Q: What does r2SCAN give for a neutral interstitial N atom (N_{i}) in Y2AgGe2 (space group P4/mbm) (supercell size: 30 atoms, reference: pure elements)?
A: The defect formation energy is -1.4 eV.

Task: estimate the PET-OMAD-S (machine-learned potential) result for a neutral Sb antisite on the P site (Sb_{P}) (site 4 of 4) in Ga5P4Sb (space group Cm) (supercell size: 30 atoms, reference: pure elements).
Answer: defect formation energy 0.8 eV